First-principles data

Task: estimate the DFT-r2SCAN result for Lu3HgN (space group Pm-3m).
Answer: G 85.8 GPa and tensile modulus 204 GPa

In experiments on WC (P-6m2), the shear modulus is 270 GPa (ceramic, typical value). In experiments on WC (hexagonal, P-6m2), the Young's modulus is 706 GPa.
Task: estimate the DFT-r2SCAN result for hexagonal WC (space group P-6m2, #187) (NSP calculation).
Answer: G 297 GPa and tensile modulus 715 GPa

Task: estimate the DFT-r2SCAN result for orthorhombic YCoGa<sub>2</sub> (space group Cmcm, #63).
Answer: G 41.9 GPa and tensile modulus 110 GPa

Task: estimate the DFT-PBE result for hexagonal HfWC<sub>2</sub> (space group P6<sub>3</sub>/mmc, #194).
Answer: G 212 GPa and tensile modulus 516 GPa